DFT-LDA run on K4BeAs2 (R-3m) (remark: doubtful: it includes the strain energy of another functional's geometry) finished: formation enthalpy = -0.4 eV per atom
GGA-PBEsol run on thortveitite-type In2Si2O7 finished: formation enthalpy = -2.3 eV per atom
SCAN run on Heusler SnNi2Sc (Fm-3m, No. 225) finished: formation enthalpy = -0.6 eV per atom
r2SCAN+D3(BJ) run on Ga3P2Sb (I-4m2, No. 119) finished: formation enthalpy = -0.3 eV per atom
PBE+D3 run on beta-CsCl finished: formation enthalpy = -2.2 eV per atom; vs experiment: CsCl (II): formation enthalpy = -433 kJ/mol, or -2.244 eV/atom (298 K)
SevenNet-l3i5 (machine-learned potential) run on PbNa2O2 (I4/mmm, No. 139) finished: formation enthalpy = -1.0 eV per atom
SCAN run on AlTiN2 (P4/nmm, No. 129) (remark: doubtful: it includes the strain energy of another functional's geometry) finished: formation enthalpy = -1.7 eV per atom
MACE-MPA-0 (machine-learned potential) run on Rh3Pd (Pm-3m, No. 221) finished: formation enthalpy = 0.1 eV per atom
r²SCAN run on ordered Ti0.75Zr0.25N (P-6m2, No. 187) finished: formation enthalpy = -1.8 eV per atom
PET-OMAD-S (machine-learned potential) run on A15 V3Ge (Pm-3n, No. 223) finished: formation enthalpy = -0.4 eV per atom; vs experiment: formation enthalpy = -141.2 kJ/mol (cubic, 298 K)
vdW-DF run on YScN2 (P4/nmm, No. 129) (remark: doubtful: it includes the strain energy of another functional's geometry) finished: formation enthalpy = -2.1 eV per atom
revTPSS run on zinc-blende MgSe (F-43m) finished: formation enthalpy = -1.3 eV per atom; vs experiment: MgSe (phase not stated): formation enthalpy = -272.9 kJ/mol
GGA-PBEsol run on NiRu3 (P-6m2, No. 187) finished: formation enthalpy = 0.1 eV per atom
PET-OMAD-S (machine-learned potential) run on MgZn2Se3 (I-4m2) finished: formation enthalpy = -0.8 eV per atom
r²SCAN run on ordered Li2Se0.75S0.25 (Pm-3m, No. 221) finished: formation enthalpy = -1.4 eV per atom
PET-OMAD-S+D3(BJ) (machine-learned potential) run on ZnNaAs (P4/nmm, No. 129) finished: formation enthalpy = -0.4 eV per atom